Computed values

crystal  system  theory  remark  result
clean (100) surface of tungsten  one impact of a neutral 25 eV He atom, incident along the normal, on a line that passes 0.90 Å from W at the top and 1.31 Å from W 1.5 Å below the top, slab at 0 K, at the moment of the greatest force on the projectile  r²SCAN molecular dynamics  one trajectory, not a mean  force acting on the projectile 72.0 eV/Å; projectile–nearest W distance 1.06 Å; projectile depth d below the host's uppermost atom (d < 0 above it) 1.00 Å; E_kin,proj 1.54 eV
ML MoS2  one impact of a neutral 25 eV O atom, incident along the normal, on a line that passes 1.44 Å from S at the top and 1.89 Å from S at the top, slab at 0 K, at the moment of the greatest force on the projectile  r²SCAN molecular dynamics  one trajectory, not a mean  force acting on the projectile 17.2 eV/Å; projectile–nearest Mo distance 1.59 Å; projectile depth d below the host's uppermost atom (d < 0 above it) 1.03 Å; E_kin,proj 19.27 eV
Cl:Si0.5Ge0.5(100)-2×1 with one terminal Cl on each of the two atoms of every dimer  one impact of a neutral 15 eV Ar atom, incident along the normal, on a line that passes 0.53 Å from Cl 2.0 Å above the top and 1.22 Å from Ge at the top, slab at 0 K, at the moment of the greatest force on the projectile  r²SCAN molecular dynamics  one trajectory, not a mean  force acting on the projectile 21.0 eV/Å; projectile–nearest Cl distance 1.77 Å; projectile depth d below the host's uppermost atom (d < 0 above it) -3.50 Å; E_kin,proj 5.08 eV
Si(100)-(2×1), with one H on each dimer atom  one impact of a neutral 5 eV H atom, incident along the normal, on a line that passes 1.92 Å from Si 1.2 Å below the top and 0.14 Å from Si 2.5 Å below the top, slab at 0 K, at the moment of the greatest force on the projectile  r²SCAN molecular dynamics  one trajectory, not a mean  force acting on the projectile 25.9 eV/Å; projectile–nearest Si distance 1.01 Å; projectile depth d below the host's uppermost atom (d < 0 above it) 1.47 Å; E_kin,proj 0.19 eV
AlN(0001) with 3/4 ML NH2 and 1/4 ML NH3 on the Al top layer  one impact of a neutral 50 eV Ar atom, incident along the normal, on a line that passes 0.88 Å from H 0.5 Å above the top and 0.77 Å from H 0.3 Å above the top, slab at 0 K, at the moment of the greatest force on the projectile  r²SCAN molecular dynamics  one trajectory, not a mean  force acting on the projectile 34.7 eV/Å; projectile–nearest N distance 1.55 Å; projectile depth d below the host's uppermost atom (d < 0 above it) -1.33 Å; E_kin,proj 31.21 eV